We ran GFN1-xTB (tight binding) on Mo3VSe8 (Pmm2) (remark: doubtful: it relaxed to a cell whose proportions differ from the given one's by over 8%) and found that its density of states N(E) averaged over approximately EF ± 0.4 eV is 0.527 states/eV per atom.
When CaCo4O8 (R-3m) is calculated with DFT (PBEsol), the density of states N(E) averaged over approximately EF ± 0.4 eV is 0.562 states/eV per atom, the DOS spin polarization near EF is -61.56 % and the highest spin moment of any atom is 0.412 μB.
We ran r2SCAN meta-GGA on Hf3TaSi8 (C222, No. 21) and found that its density of states N(E) averaged over approximately EF ± 0.4 eV is 0.225 states/eV per atom.
When CoCu5Sn6 (R-3) (-3% biaxial strain in the (0001) plane) is calculated with RPBE, the density of states N(E) averaged over approximately EF ± 0.4 eV is 0.410 states/eV per atom.
When Sn3Ge3As8 (R-3m, No. 166) (at a pressure of 0.5 GPa) is calculated with DFT (PBE), the density of states N(E) averaged over approximately EF ± 0.4 eV is 0.580 states/eV per atom.
When TaW2ReSe8 (Pmm2) is calculated with rSCAN, the density of states N(E) averaged over approximately EF ± 0.4 eV is 0.358 states/eV per atom.
When Ta4W4SiCN4 (C222) is calculated with DFT (PBE), the density of states N(E) averaged over approximately EF ± 0.4 eV is 0.445 states/eV per atom.
We ran r2SCAN meta-GGA on PdNi6AgIn4 (Pmm2, No. 25) and found that its density of states N(E) averaged over approximately EF ± 0.4 eV is 0.694 states/eV per atom.